DFT-r2SCAN run on amorphous In-Ga-Zn-O (In:Ga:Zn = 1:2:1), O atom (bonded to 2 In, 1 Ga and 1 Zn; 2.60 Å from the defect) at an O vacancy holding two H (charge +2; as one H on metal and a hydroxyl; the missing O was bonded to 2 Ga and 1 Zn; nearest metals Ga at 1.7 Å, Zn at 2.1 Å, Ga at 2.9 Å, Ga at 3.1 Å and Zn at 3.3 Å) (remark: not checked against measurements; a learned potential made the glass; includes a lasting rearrangement of the glass; without the cell's charged background, about 0.2 eV higher per unit of positive charge; with the core hole its sign may differ) finished: O 1s binding energy shift without final-state effects, relative to the O average in the defect-free film = -0.39 eV, initial-state contribution to the O 1s binding energy shift, referenced to the same atom with no defect present = -0.33 eV